First-principles data

Formula  Functional  Remark  Shortest adsorbate-to-substrate Al–Mo bond distance [Å]  Shortest adsorbate-to-substrate H–Mo bond distance [Å]  d(Al–H) in the adsorbate [Å]
AlH on Mo(110)  rev-vdW-DF2  some starts fell apart, so it may be short-lived  2.55  1.87  1.78